First-principles data

G0W0@ωB97X-D3(BJ)//ωB97X-D3(BJ) run on gaseous SiEt3, name: triethylsilicon (remark: not checked against measurements) finished: binding energy of the occupied level numbered 1 from the HOMO, degenerate sets counted once = 7.4 eV, binding energy of the occupied level numbered 2 from the HOMO, degenerate sets counted once = 10.2 eV, binding energy of the occupied level numbered 3 from the HOMO, degenerate sets counted once = 10.4 eV, binding energy of the occupied level numbered 4 from the HOMO, degenerate sets counted once = 12.4 eV, binding energy of the occupied level numbered 5 from the HOMO, degenerate sets counted once = 12.7 eV, binding energy of the occupied level numbered 6 from the HOMO, degenerate sets counted once = 12.8 eV
G0W0@ωB97X-D3(BJ)//ωB97X-D3(BJ) run on gaseous InMe2(NMe3), name: dimethyl(trimethylamine)indium (remark: not checked against measurements) finished: binding energy of the occupied level numbered 1 from the HOMO, degenerate sets counted once = 6.0 eV, binding energy of the occupied level numbered 2 from the HOMO, degenerate sets counted once = 8.4 eV, binding energy of the occupied level numbered 3 from the HOMO, degenerate sets counted once = 8.8 eV, binding energy of the occupied level numbered 4 from the HOMO, degenerate sets counted once = 9.6 eV, binding energy of the occupied level numbered 5 from the HOMO, degenerate sets counted once = 9.8 eV, binding energy of the occupied level numbered 6 from the HOMO, degenerate sets counted once = 11.8 eV